At the GGA-PBEsol level, ordered ZrMo1.5W0.5O8 (No. 1) shows an onset of strong absorption (10 per μm) of 3.364 eV, a reflectance at 589 nm of 19.55 %, a refractive index at 589 nm of 2.585, an extinction coefficient at 589 nm of 0.000, a refractive index at 193 nm of 2.066 and an extinction coefficient at 193 nm of 1.291.
At the r2SCAN+D3(BJ) level, TiZrS4 (C2/c) shows an onset of strong absorption (10 per μm) of 1.347 eV, a reflectance at 589 nm of 42.26 %, a refractive index at 589 nm of 3.853, an extinction coefficient at 589 nm of 1.772, a refractive index at 193 nm of 1.883 and an extinction coefficient at 193 nm of 1.781.
According to r²SCAN, NaTePO5 (No. 2) has an onset of strong absorption (10 per μm) of 4.799 eV, a reflectance at 589 nm of 9.553 %, a refractive index at 589 nm of 1.895, an extinction coefficient at 589 nm of 0.000, a refractive index at 193 nm of 2.016 and an extinction coefficient at 193 nm of 0.970.
According to GGA-PBEsol, KRbCa2As2 (P4mm) has an onset of strong absorption (10 per μm) of 2.129 eV, a reflectance at 589 nm of 30.02 %, a refractive index at 589 nm of 3.361, an extinction coefficient at 589 nm of 0.441, a refractive index at 193 nm of 1.096 and an extinction coefficient at 193 nm of 1.057.
According to GGA-PBEsol, Ag2AuVTe4 (P-42m) has an onset of strong absorption (10 per μm) of 1.169 eV, a reflectance at 589 nm of 33.76 %, a refractive index at 589 nm of 2.419, an extinction coefficient at 589 nm of 1.708, a refractive index at 193 nm of 2.028 and an extinction coefficient at 193 nm of 2.021.
According to GGA-PBEsol, cubic potassium tantalate has an onset of strong absorption (10 per μm) of 2.926 eV, a refractive index at 589 nm of 2.580, an extinction coefficient at 589 nm of 0.000 and a refractive index at 193 nm of 0.806. Experiment gives it a refractive index of 2.24 (cubic, single crystal, at 623 nm).
According to HSE06+D3, ordered LaBiO2I1.5Br0.5 (No. 107) has an onset of strong absorption (10 per μm) of 4.073 eV, a reflectance at 589 nm of 16.21 %, a refractive index at 589 nm of 2.348, an extinction coefficient at 589 nm of 0.000, a refractive index at 193 nm of 2.339 and an extinction coefficient at 193 nm of 1.533.
At the MN15-L level, Sb4SiS8 (No. 216) shows an onset of strong absorption (10 per μm) of 2.382 eV, a reflectance at 589 nm of 33.01 %, a refractive index at 589 nm of 3.691, an extinction coefficient at 589 nm of 0.181, a refractive index at 193 nm of 1.732 and an extinction coefficient at 193 nm of 1.994.
According to mBJ, Bi2OS2 (No. 36) has an onset of strong absorption (10 per μm) of 2.716 eV, a reflectance at 589 nm of 30.21 %, a refractive index at 589 nm of 3.441, an extinction coefficient at 589 nm of 0.001, a refractive index at 193 nm of 1.286 and an extinction coefficient at 193 nm of 2.017.
At the RS-DDH level, Cs2TeCl4I2 (No. 139) shows an onset of strong absorption (10 per μm) of 3.717 eV, a reflectance at 589 nm of 12.52 %, a refractive index at 589 nm of 2.095, an extinction coefficient at 589 nm of 0.000, a refractive index at 193 nm of 1.578 and an extinction coefficient at 193 nm of 1.048.
According to HSE, In2AlPSbAs (Pm) has an onset of strong absorption (10 per μm) of 2.200 eV, a reflectance at 589 nm of 34.40 %, a refractive index at 589 nm of 3.799, an extinction coefficient at 589 nm of 0.366, a refractive index at 193 nm of 1.223 and an extinction coefficient at 193 nm of 2.553.
At the LDA level, Sc2VAsO8 (No. 119) shows an onset of strong absorption (10 per μm) of 3.710 eV, a reflectance at 589 nm of 16.45 %, a refractive index at 589 nm of 2.364, an extinction coefficient at 589 nm of 0.000, a refractive index at 193 nm of 2.530 and an extinction coefficient at 193 nm of 1.631.
At the M08-HX level, HgGeO3 (No. 167) shows an onset of strong absorption (10 per μm) of 6.893 eV, a reflectance at 589 nm of 9.899 %, a refractive index at 589 nm of 1.918, an extinction coefficient at 589 nm of 0.000, a refractive index at 193 nm of 2.211 and an extinction coefficient at 193 nm of 0.005.
According to r²SCAN, LiTiRhPb (No. 216) has an onset of strong absorption (10 per μm) of 1.505 eV, a reflectance at 589 nm of 57.64 %, a refractive index at 589 nm of 4.902, an extinction coefficient at 589 nm of 3.384, a refractive index at 193 nm of 1.403 and an extinction coefficient at 193 nm of 2.052.
At the HSE level, Sr2Sn3O8 (No. 12) shows an onset of strong absorption (10 per μm) of 5.305 eV, a reflectance at 589 nm of 8.371 %, a refractive index at 589 nm of 1.814, an extinction coefficient at 589 nm of 0.000, a refractive index at 193 nm of 2.046 and an extinction coefficient at 193 nm of 0.337.
At the Hartree-Fock level, AgAlSnSe4 (No. 74) shows an onset of strong absorption (10 per μm) of 6.625 eV, a reflectance at 589 nm of 13.77 %, a refractive index at 589 nm of 2.180, an extinction coefficient at 589 nm of 0.000, a refractive index at 193 nm of 2.757 and an extinction coefficient at 193 nm of 0.002.
According to mBJ, ordered Ba0.5Ca0.5Al2O4 (No. 6) has an onset of strong absorption (10 per μm) of 7.200 eV, a reflectance at 589 nm of 6.827 %, a refractive index at 589 nm of 1.707, an extinction coefficient at 589 nm of 0.000, a refractive index at 193 nm of 1.980 and an extinction coefficient at 193 nm of 0.026.
At the EV93 level, NaAgAlBS4 (No. 5) shows an onset of strong absorption (10 per μm) of 3.539 eV, a reflectance at 589 nm of 17.77 %, a refractive index at 589 nm of 2.457, an extinction coefficient at 589 nm of 0.000, a refractive index at 193 nm of 2.370 and an extinction coefficient at 193 nm of 1.324.
At the HSE level, Cd2Zn2Hg2S3Se3 (Cm) shows an onset of strong absorption (10 per μm) of 2.843 eV, a refractive index at 193 nm of 2.853 and an extinction coefficient at 193 nm of 1.618.
According to r2SCAN+rVV10, CaHF (F-43m) has an onset of strong absorption (10 per μm) of 5.465 eV, a reflectance at 589 nm of 6.437 %, a refractive index at 589 nm of 1.680, an extinction coefficient at 589 nm of 0.000, a refractive index at 193 nm of 1.602 and an extinction coefficient at 193 nm of 0.721.
At the PBE0 level, Al6AsN5 (No. 157) shows an onset of strong absorption (10 per μm) of 5.663 eV, a reflectance at 589 nm of 14.53 %, a refractive index at 589 nm of 2.232, an extinction coefficient at 589 nm of 0.000, a refractive index at 193 nm of 2.983 and an extinction coefficient at 193 nm of 1.138.